Simulation summary

Task: estimate the r2SCAN result for a neutral Ti-on-Hf antisite (site 2 of 4) in a sheet of Hf4TiSSe9 (30-atom cell).
Answer: electron affinity 5.28 eV

Task: estimate the MACE-MPA-0 (machine-learned potential) result for orthorhombic Co4Cu6NiPdRu2 (Amm2).
Answer: transverse speed of sound in a polycrystal 2.776 km/s and elastic Debye temperature 400.7 K

Q: What does r2SCAN give for trigonal Al2Y3Zn (P-3m1)?
A: The density of states within about 0.4 eV of the Fermi level is 0.486 states/eV per atom.

Q: What does AM05 give for a neutral Fe-on-Zn antisite in WFe4Zn (F-43m) (24-atom cell)?
A: The density of states within about 0.4 eV of the Fermi level is 0.949 states/eV per atom, the spin polarisation near the Fermi level is -11.57 %, the net spin moment of the cell is 27.95 μB and the largest spin moment on one atom is 2.580 μB.

Task: estimate the PBEsol result for the V_S⁰ defect (site 3 of 3) in monoclinic Ba6S5Te (C2/m) (36-atom simulation cell) (remark: doubtful: the moment doesn't fit the electron count, so bands are partly filled on this k-mesh).
Answer: net spin moment of the cell 1.205 μB and largest spin moment on one atom 0.037 μB

Q: What does HISS give for a film, in (101) orientation, of IrNb (slab thickness of about 9 Å)?
A: The density of states within about 0.2 eV of the Fermi level is 0.636 states/eV per atom.

Task: estimate the OFR2 result for tetragonal IrNi2 (I4/mmm).
Answer: density of states within about 0.2 eV of the Fermi level 1.698 states/eV per atom and mean Fermi velocity 3.004 10⁵ m/s

Q: What does r2SCAN give for the P_N defect in hexagonal BiNSr3 (P63/mmc) (1/6 substitution)?
A: The lattice constant a is 7.388 Å, the lattice constant c is 6.558 Å, the mean distance from the doped site to its 6 nearest neighbours is 2.826 Å and the change in volume per atom is 4.494 %.

Task: estimate the PBEsol result for Sr4CdCuP2As2 (Cm).
Answer: density of states within about 0.4 eV of the Fermi level 0.405 states/eV per atom and energy of mixing from Sr2CuPAs and Sr2CdPAs in the Cmc21 structure 8.859 meV/atom

Task: estimate the HSE06 result for the (110) surface of tetragonal ordered BeSe0.5Te0.5 (I-42d) (11.4-Å-thick slab).
Answer: theoretical smallest direct gap 3.319 eV

Task: estimate the r²SCAN+SOC result for rhombohedral AgAu6Sn8 (R-3) (remark: doubtful: it includes the strain energy of another functional's geometry).
Answer: energy of formation -0.03 eV per atom

Task: estimate the PBEsol result for the (110) surface of tetragonal Ru3Sc4Si (P4/mmm) (6.9-Å-thick slab).
Answer: density of states within about 0.2 eV of the Fermi level 0.840 states/eV per atom

Task: estimate the HISS result for the (100) surface of tetragonal As4BeGe2Zn (I-4) (8.3-Å-thick slab).
Answer: electron affinity 4.41 eV

Q: What does HSE06 give for tetragonal Ru3Si2Zn (P4/mmm) (remark: doubtful: it includes the strain energy of another functional's geometry)?
A: The energy of formation is -0.64 eV per atom.

Q: What does HSE12s give for the (010) surface of orthorhombic ordered Zr0.6Ti0.4N (Immm) (6.7-Å-thick slab) (remark: doubtful)?
A: The density of states within about 0.2 eV of the Fermi level is 0.363 states/eV per atom.

Q: What does r2SCAN give for Na substituting for Li (next to 4 Li and 4 Si) in Li2MgSi (F-43m) (1 in 32)?
A: The lattice constant a is 6.386 Å, the mean distance from the doped site to its 8 nearest neighbours is 2.846 Å and the change in volume per atom is 1.152 %.